O vacancy near the interface of HfO2/SiO2 on Si(110), 0.6 Å into the amorphous SiO2 from interface 2, the first interface of SiO2 with HfO2, at a site bonded to 2 Hf + 1 Si
functional: HISS
remark: one site in one model; not converged with the cell's size; the same calculation in HSE06 missed its lab check
effective correlation energy U_eff at charge state +1: -0.75 eV

interstitial O in amorphous In-Ga-Zn oxide (In:Ga:Zn = 3:1:1), at a site where it rests at charge 0 as a peroxide ion, with O bonded to Ga at 1.95 Å, Zn at 2.14 Å, In at 2.30 Å, and O bonded to Zn at 2.09 Å, In at 2.26 Å, In at 2.43 Å
functional: HISS
remark: a learned potential made the glass; not checked against measurements, and a related check on crystals missed; a single hole may be bound too weakly; one site in one model; includes a lasting rearrangement of the glass
U_eff: -0.64 eV

amorphous In-Ga-O (In:Ga = 2:1) containing one interstitial O2 molecule, adjacent to a void, where the charge 0 state is a triplet O2 molecule with no metal bound to either O
functional: HSE06
remark: a learned potential made the glass; not checked against measurements, and a related check on crystals missed; one site in one model; includes a lasting rearrangement of the glass
U_eff: -0.20 eV

H interstitial near the HfO2–Si(001) interface, 0.3 Å into the Si from interface 1, the upper (001) face of Si against HfO2, bonded to 1 O at charge +1, bonded to 2 Hf at charge -1
functional: TASK
remark: one site in one model; a lower state of another sort isn't counted; its depth differs with its charge; the same calculation in HSE06 missed its lab check
effective correlation energy U_eff at charge state 0: -3.31 eV

interstitial H near the a-Al2O3/a-InGa3Zn2O8 interface, d = 0.6 Å from interface 1 into a-InGa3Zn2O8, bonding: 1 O (q = +1), 1 Zn (q = -1)
functional: r2SCAN
remark: one site in one model; the same calculation in HSE06 missed its lab check
effective correlation energy U_eff at charge state 0: -3.38 eV

interstitial C near the interface of SiO2 on 4H-SiC(11-20), 0.9 Å into the 4H-SiC from interface 1, bonded to 1 C + 2 Si at charge +2, bonded to 1 C + 3 Si at charge -2
functional: r2SCAN
remark: one site in one model; a lower state of another sort isn't counted; the defect moves or rebonds away from this site; the same calculation in HSE06 missed its lab check
effective correlation energy U_eff at charge state +1: 0.95 eV
effective correlation energy U_eff at charge state 0: 2.37 eV

oxygen vacancy near the interface of (1-100)-oriented GaN with SiO2, distance to interface 2 = 5.4 Å, in a-SiO2, Si coordination number 2
functional: HISS
remark: one site in one model; the same calculation in HSE06 missed its lab check
effective correlation energy U_eff at charge state +1: -0.64 eV

H interstitial at the SiO2/Si0.75Ge0.25(001) interface (Si0.75Ge0.25 strained to Si), d = 1.9 Å from interface 2 into a-SiO2, bonding: 1 O (q = +1), 1 Si (q = -1)
functional: HSE06
remark: one site in one model; a lower state of another sort isn't counted; the H stays a proton, with its electrons on the stack's own atoms; its depth differs with its charge; this method missed its lab check
effective correlation energy U_eff at charge state 0: -0.24 eV

interstitial O in amorphous In-Ga-Zn oxide (In:Ga:Zn = 1:2:1), at a site where it rests at charge 0 as a peroxide ion, with O bonded to Ga at 1.93 Å, Zn at 2.11 Å, and O bonded to Ga at 1.93 Å, In at 2.23 Å
functional: HSE06
remark: a learned potential made the glass; not checked against measurements, and a related check on crystals missed; a single hole may be bound too weakly; one site in one model
U_eff: -0.27 eV

interstitial O in amorphous InGaZnO4 (cooled at 3 K/ps), at a site where it rests at charge 0 as a peroxide ion, with O bonded to Ga at 2.02 Å, In at 2.22 Å, and O bonded to In at 2.16 Å, In at 2.24 Å
functional: r2SCAN
remark: a learned potential made the glass; not checked against measurements, and a related check on crystals missed; a single hole may be bound too weakly; one site in one model
U_eff: -0.20 eV

silicon dangling bond with three silicon back bonds near the interface of Al2O3 on SiO2/Si(001), at a depth of 0.5 Å in Si, measured from interface 1 between its upper (001) face and SiO2
functional: HISS
remark: one site in one model; the same calculation in HSE06 failed its lab check
effective correlation energy U_eff at charge state 0: 1.22 eV

trivalent silicon defect bonded to three oxygen atoms near the SiO2/Si(111) interface in model 2, in the amorphous SiO2, 1.2 Å away from interface 1
functional: TASK
remark: one site in one model; a nearby site is lower; a lower state of another sort isn't counted; the same calculation in HSE06 missed its lab check
effective correlation energy U_eff at charge state 0: 1.94 eV

O-site N dopant in amorphous InGaZnO (In/Ga/Zn = 2/1/1), on a threefold-coordinated O site with Ga (1.86, 1.90 Å) and In (2.05 Å) neighbors in the pristine host
functional: HSE06 (relaxed in HSE06)
remark: a learned potential made the glass; not checked against measurements, and a related check on crystals missed; one site in one model
U_eff: 0.84 eV

oxygen vacancy near the a-HfO2/a-InGaZnO4 interface, distance to interface 2 = 6.5 Å, in a-InGaZnO4, nearest neighbors 1 × Ga, 1 × In, 1 × Zn
functional: r2SCAN
remark: one site in one model; a nearby site is lower; a lower state of another sort isn't counted; a lower structure may be missing; the same calculation in HSE06 missed its lab check
effective correlation energy U_eff at charge state +1: -0.84 eV

O-site N dopant in amorphous InGaZnO (In/Ga/Zn = 1/3/2), site average
functional: HSE06 (relaxed in HSE06)
remark: a learned potential made the glass; not checked against measurements, and a related check on crystals missed
U_eff: 0.02 eV

V_O near the interface of an amorphous Al2O3 layer on bixbyite In2O3(001), 7.3 Å into the bixbyite In2O3 from interface 1, at a site bonded to 4 In
functional: HISS
remark: one site in one model; not converged with the cell's size; the same calculation in HSE06 missed its lab check
effective correlation energy U_eff at charge state +1: 0.03 eV

an interstitial O2 molecule in amorphous In-Ga-Zn oxide (In:Ga:Zn = 5:1:6), at a site beside a void where it rests at charge 0 as a triplet O2 molecule, with O bonded to In at 2.64 Å, and O bonded to Zn at 2.29 Å, Zn at 2.38 Å
functional: r2SCAN
remark: a learned potential made the glass; not checked against measurements, and a related check on crystals missed; one site in one model; includes a lasting rearrangement of the glass
U_eff: -0.05 eV

interstitial oxygen in amorphous gallium zinc oxide (Ga:Zn = 5:1), at a site where it rests at charge 0 as a peroxide ion, with O bonded to Ga at 1.87 Å, and O bonded to Ga at 1.87 Å, Ga at 2.11 Å
functional: HISS
remark: a learned potential made the glass; not checked against measurements, and a related check on crystals missed; a single hole may be bound too weakly; one site in one model; includes a lasting rearrangement of the glass
U_eff: -1.02 eV

O-site N dopant in amorphous InGaZnO (In/Ga/Zn = 4/2/3), parent site O, CN = 3: Zn (1.90 Å), In (2.05 Å), In (2.19 Å)
functional: HSE06
remark: a learned potential made the glass; not checked against measurements, and a related check on crystals missed; a single hole may be bound too weakly; one site in one model; may include the glass's own relaxation
U_eff: -0.23 eV

O-site N dopant in amorphous InGaZnO (In/Ga/Zn = 2/2/1), on a threefold-coordinated O site with Ga (1.85, 1.86 Å) and In (2.25 Å) neighbors in the pristine host
functional: r2SCAN
remark: a learned potential made the glass; not checked against measurements, and a related check on crystals missed; a single hole may be bound too weakly; one site in one model
U_eff: 0.98 eV

amorphous In-Ga-O (In:Ga = 1:2) containing one interstitial O2 molecule, adjacent to a void, where the charge 0 state is a triplet O2 molecule with no metal bound to either O
functional: r2SCAN
remark: a learned potential made the glass; not checked against measurements, and a related check on crystals missed; one site in one model; includes a lasting rearrangement of the glass
U_eff: 0.25 eV

O-site N dopant in a-In2O3, site average
functional: HSE06
remark: a learned potential made the glass; not checked against measurements, and a related check on crystals missed; a single hole may be bound too weakly
U_eff: -0.15 eV

oxygen vacancy near the a-Al2O3/a-InGaZnO4 interface, distance to interface 2 = 2.5 Å, in a-InGaZnO4, nearest neighbors 1 × Ga, 2 × In, 1 × Zn
functional: HSE06
remark: one site in one model; a nearby site is lower; a lower state of another sort isn't counted; not converged with the cell's size; a lower structure may be missing; this method missed its lab check
effective correlation energy U_eff at charge state +1: -2.02 eV

N vacancy near the interface of SiO2 on Si3N4, distance to interface 2 = 6.2 Å, in a-Si3N4, Si coordination number 3
functional: HISS
remark: one site in one model; not converged with the cell's size; the same calculation in HSE06 missed its lab check
effective correlation energy U_eff at charge state -3: 1.17 eV

interstitial H near the a-Al2O3/a-SiO2 interface, d = 1.5 Å from interface 2 into a-SiO2, bonding: 1 O (q = +1), 1 Al (q = -1)
functional: HISS
remark: one site in one model; its depth differs with its charge; the same calculation in HSE06 missed its lab check
effective correlation energy U_eff at charge state 0: -3.90 eV

O-site N dopant in amorphous InGaZnO (In/Ga/Zn = 10/1/1), on a threefold-coordinated O site with Ga (1.84, 1.86 Å) and Zn (1.94 Å) neighbors in the pristine host
functional: HSE06
remark: a learned potential made the glass; not checked against measurements, and a related check on crystals missed; a single hole may be bound too weakly; one site in one model; includes a lasting rearrangement of the glass
U_eff: 0.04 eV

O-site N dopant in a-Ga2O3, in place of an O atom that had three Ga nearest neighbors at 1.86, 1.89 and 1.96 Å
functional: r2SCAN
remark: a learned potential made the glass; not checked against measurements, and a related check on crystals missed; a single hole may be bound too weakly; one site in one model
U_eff: 0.73 eV

N vacancy near the interface of Si3N4 deposited on the polar faces of Al0.25Ga0.75N, 5.8 Å into the Al0.25Ga0.75N from interface 2 (N-face (000-1) Al0.25Ga0.75N against Si3N4), site bonded to 2 Al + 2 Ga
functional: TASK
remark: one site in one model; the same calculation in HSE06 missed its lab check
effective correlation energy U_eff at charge state +2: -0.03 eV
effective correlation energy U_eff at charge state +1: 2.96 eV

O interstitial in amorphous In-Ga-Zn-O (In:Ga:Zn = 2:3:1), site of a peroxide dumbbell at defect charge 0, one O lying 1.97 Å from Ga and 2.33 and 2.58 Å from two In, its partner 2.29 and 2.43 Å from two In
functional: HISS
remark: a learned potential made the glass; not checked against measurements, and a related check on crystals missed; a single hole may be bound too weakly; one site in one model
U_eff: -0.19 eV

an O vacancy near the interface of amorphous HfO2 on amorphous InGa3Zn2O8, 5.0 Å into the amorphous InGa3Zn2O8 from interface 2, at a site bonded to 2 Ga + 1 In
functional: HSE06
remark: one site in one model; a nearby site is lower; a lower state of another sort isn't counted; includes a wider rearrangement of the stack; not converged with the cell's size; a lower structure may be missing; this method missed its lab check
effective correlation energy U_eff at charge state +1: -2.33 eV

H at an interstitial site near the interface between HfO2/SiO2 and strained Si0.5Ge0.5(001) (in-plane lattice parameter of Si), 6.7 Å into the Si0.5Ge0.5 from interface 1, the upper (001) face of Si0.5Ge0.5 against SiO2, bonded to 1 Ge + 1 Si at charge +1, bonded to 1 Si at charge -1
functional: TASK
remark: one site in one model; includes a wider rearrangement of the stack; its depth differs with its charge; the same calculation in HSE06 missed its lab check
effective correlation energy U_eff at charge state 0: -0.45 eV

nitrogen substituting for oxygen in amorphous gallium zinc oxide with Ga:Zn = 2:1, in place of an O atom that had three Ga nearest neighbors at 1.87, 1.90 and 1.94 Å
functional: DD-PBE0
remark: a learned potential made the glass; not checked against measurements, and a related check on crystals missed; a single hole may be bound too weakly; one site in one model
U_eff: 0.57 eV